* Ge(001)–GeO2 interface, O atom (bonded to 2 Ge at 1.72 to 1.79 Å with an angle of 136°; 4.2 Å from the defect's centre; 1.5 Å into the amorphous GeO2 from the interface) at interstitial H (charge -1; 3.9 Å into the amorphous GeO2 from the interface) in a stack: r2SCAN ΔSCF on HSE06 geometries (remark: atoms' shifts narrowly missed their lab check; one small model of the interface; a bond of the stack has broken) E_B(O 1s, with defect) − E_B(O 1s, same atom without defect) -0.35 eV
* OH-terminated amorphous HfO2 (6.7 OH nm⁻²), O atom (in C7H12HfNO; bonded to H and Hf, and to Hf of the surface) of the adsorbed product of the step O-Hf(C5H5)(NMe2)2* + H2O → O-Hf(C5H5)(NMe2)(OH)* + HNMe2 (earlier: HfCp(NMe2)3 binds at O-H and loses NMe2 as HNMe2), surface concentration Γ = 0.84 nm⁻²: HSE06 ΔSCF on r2SCAN+rVV10 geometries (remark: not checked against measurements; one small patch, and a learned potential made the glass; the product may have lower forms) E_B(O 1s) − E_B(O 1s of O bonded to 2 H in gas-phase H2O) -3.54 eV